Calculated properties

Hf3S2Se3Te (P3m1), (0001) plane strained biaxially by +1.2% by r2SCAN+D3(BJ) => unit-cell parameter a 3.776 Å, unit-cell parameter c 18.52 Å, calculated density 7.000 g/cc, mean nearest-neighbour distance 2.639 Å, shortest bond length from S to its first coordination sphere 2.556 Å, d_max from S to its first coordination shell 2.559 Å
PbSnPBi (R3m) by LAK => DOS near E_F (about ±0.2 eV) 0.388 states/eV per atom, mean Fermi velocity ⟨v_F⟩ 7.524 10⁵ m/s
ZnCd2Hg3S3Te3 (Cm) by LDA => formation energy per atom -0.33 eV per atom
ordered Hf0.5Zr0.5O2 (P-4m2) by PET-OMAD-S (machine-learned potential) (remark: without LO-TO splitting) => ω_max(Γ) 638 cm⁻¹